PBEsol run on In in hcp Ru at the symmetric tilt grain boundary with boundary plane (10-13) and rotation axis [1-210], A = 0.67 nm² per solute (remark: the same calculation in r2SCAN missed its lab check) finished: solute binding energy at the most stable site relative to a substitutional site in bulk Ru, negative if bound = -0.92 eV
transition-state theory on r2SCAN+rVV10 with PBEsol's prefactor run on a single Ru adatom on two layers of pseudomorphic Ti on Ta(110) (remark: not checked against measurements; the program warned about an electronic state; the added element's arrangement is assumed; the prefactor is assumed, and may be tenfold off) finished: adatom-surface atom exchange rate per path at 25 °C = 2.4e-06 s⁻¹, adatom-surface atom exchange rate per path at 100 °C = 0.011 s⁻¹, adatom-surface atom exchange rate per path at 250 °C = 150 s⁻¹, adatom-surface atom exchange rate per path at 400 °C = 31000 s⁻¹
r2SCAN run on low-density a-InGaZnO4 model with ρ = 4.75 g·cm⁻³, Ga atom (bonded to 4 O; 3.61 Å from the defect) at an O vacancy holding two H (charge 0; as two H on metals; the missing O was bonded to 2 In, 1 Ga and 1 Zn; nearest metals In at 2.0 Å, Ga at 2.3 Å, Zn at 2.6 Å, In at 2.6 Å and Zn at 3.5 Å) (remark: not checked against measurements; a learned potential made the glass; includes a lasting rearrangement of the glass; with the core hole its sign may differ) finished: Ga 1s binding energy shift in the initial-state approximation, relative to the Ga mean in the pristine film = 0.28 eV, ΔEB(Ga 1s, initial state) with respect to the same site in the defect-free cell = 0.25 eV
optB88-vdW//rev-vdW-DF2 run on dissociation of N(CH3)2* into CH3NCH2* and H* on the Al-terminated θ-CuAl2(001) surface precovered with 13.7 O atoms/nm², 1.46 nm² surface supercell (remark: the same calculation in rev-vdW-DF2 missed its lab check on clean surfaces' barriers; the surface itself rearranges; the layer rearranges into a lower form than its reference; the layer has a lower arrangement that the search missed; the barrier may be too high, as the path starts above the reactants' lowest state; counts from the reactant's rearranged layer; the top may be too high, as its layer is in a higher form than the reactant's; may include a further rebuilding of the surface) finished: activation barrier relative to the adsorbed reactant = 2.35 eV
PBEsol on HSE06 geometries run on beta-Ga2O3 (space group C2/m, #12), Ga-site K (KGa), charge +2, spin 2, on the Ga site with 4 O at a mean 1.84 Å, about C1 symmetry, nucleus: Ga with 6 O at 1.87 to 2.10 Å, 5.03 Å from the atom with the most spin (remark: a lower, rearranged state exists; the ground state is unsure; the isotropic part lacks core polarization) finished: Fermi contact term for ⁶⁹Ga = -20.0 MHz, dipolar hyperfine coupling T(⁶⁹Ga) (A∥ = A_iso + 2T) = -0.16 MHz
one-shot HSE06 on r2SCAN+rVV10 orbitals and geometries run on a free-standing (001) film of 6 cation layers cut from polar orthorhombic (Pca21) ZrO2, polar axis c, 1×2 cell, with 2 × (OH⁻ added on the positive face and H⁺ added on the negative face), doped with 1 Mg for Zr and 1 O vacancy per 53 Å² cell, dopants in the outermost cation layer at the polarization's positive face (remark: not checked against measurements; the doped film is only metastable; includes a lasting rearrangement of the host) finished: E_sol, Mg from rock-salt MgO, monoclinic ZrO2 given off = 0.221 eV per Mg
LC-ωPBE-D3(BJ)/SMD//B3LYP-D4 run on SiF3-OGe(OH)3 (SiGe-oxide cluster model), Si-O bond hydrolysis (aq), H3PO4-assisted, 3 added explicit waters, c(etchant) = 1 mol/L, along the associative path (remark: this method missed its lab check) finished: Gibbs free energy at 25 °C of adduct intermediate Int5 referenced to the infinitely separated reactants = 27.4 kJ/mol
HSE06 run on monoclinic HfO2 (space group P21/c), Si on Hf's site next to W on Hf's site, net spin 1 μB at charge +3 and 0 μB at charge +2 (remark: the same atoms are lower as another defect; from an extrapolated curve; such barriers missed their lab check, and real ones can be far lower) finished: classical thermal barrier for electron capture from the 1D configuration-coordinate model, starting charge state +3 = 2.25 eV
RPBE//rev-vdW-DF2 run on reaction Ir(CH2CHCHCH2)Cp(g) + 1/2 CH3CH2OH(g) → Ir(s) + CpH(g) + CH2CHCHCH2(g) + 1/2 CH3CHO(g) (remark: this method missed its lab check, putting depositions too far uphill) finished: reaction energy (electronic) = -0.26 eV, thermodynamic driving force as ΔG of reaction at 200 °C, each gas at 1 bar = -1.27 eV, thermodynamic driving force as ΔG of reaction at 300 °C, each gas at 1 bar = -1.46 eV, thermodynamic driving force as ΔG of reaction at 400 °C, each gas at 1 bar = -1.64 eV
r2SCAN+rVV10//rev-vdW-DF2 run on SiI3OC(CH3)(CHC(CH3)(O))* → SiI2OC(CH3)(CHC(CH3)(O))* + I* on Ni/Si-terminated NiSi(010) (axes b < a < c) (remark: the same calculation in rev-vdW-DF2 missed its lab check; the barrier may be too low, as DFT didn't follow the whole path; it probably has a faster way to split) finished: transition-state level on the energy profile, with the gas-phase reactant as zero = -2.96 eV
rev-vdW-DF2//r2SCAN+rVV10 run on clean InP(110), etch step *PH2 + *PH → *P + PH3(g) (PH3 forming from PH2 and a neighbouring PH; once the site has reacted with 3 HCl), surface unit cell of 1.47 nm² (remark: not checked against measurements; the initial surface may have a lower form; the reference surface relaxed to a lower form) finished: energy of reaction with the products at infinite separation = 1.19 eV, ΔE to the adsorbed final state, prior to desorption = 0.17 eV
BEEF-vdW on rev-vdW-DF2 geometries run on clean ZrN(100) surface, ordered monolayer of the thiol C12H26S (R-SH → RS* + ½ H2, R = dodecyl), molecules packed at 4.77 per nm², 1 to a cell (remark: this kind of calculation missed its lab check; such changes were mostly too negative) finished: change in work function after coating (Δφ) = 0.97 eV
r2SCAN-D4/SMD//B3LYP-D4 with no outer waters and a literature proton hydration energy run on aqueous [WO2F3(OH)]²⁻/³⁻ couple (remark: the same calculation in ωB97M-V/SMD missed its lab check; the method's mean absolute error on like measurements is 0.26 V) finished: standard electrode potential vs SHE = -2.44 V
RPBE-D3(0) on r2SCAN+rVV10 geometries run on one F atom on free-standing monolayer h-BN with a Stone–Wales defect, final site on arrival from beneath the relaxed defect, whose faces are inequivalent and one called upper (remark: the atom heals the defect) finished: M_tot (spin) = 1 μ_B
HSE06 run on HfZrO4 (hafnium zirconium oxide) (space group Pc, #7), Y–Ga complex (YHf–GaHf), polar orthorhombic phase, Hf and Zr in alternate (001) planes, charge -1, spin 1/2, about C1 symmetry, nucleus: Zr with 7 O at 2.02 to 2.27 Å, 2.27 Å from the atom with the most spin (remark: a lower, rearranged state exists; the isotropic part is numerically unsure by about 3 MHz; the isotropic part lacks core polarization) finished: A(⁹¹Zr) principal value (smallest in magnitude) = 5.99 MHz, ⁹¹Zr principal hyperfine coupling constant of intermediate magnitude = 6.30 MHz, ⁹¹Zr principal hyperfine coupling constant of largest magnitude = 6.88 MHz
r2SCAN run on BN (space group F-43m, #216), gallium on the boron site at the undissociated screw dislocation, b = 1/2⟨110⟩, line direction ⟨110⟩, lowest-energy core structure found, one defect per 10.2 Å of line finished: nearest-neighbor distance of Ga at the dislocation core, charge state 0 = 1.77 Å, Löwdin charge on Ga at the dislocation core in charge state 0 = 1.01 e, distance of the lowest-energy site from the dislocation core centre, charge state 0 = 2.5 Å, percentage excess in Voronoi volume, in the pristine core, at its preferred site in charge state 0 = 4.6 %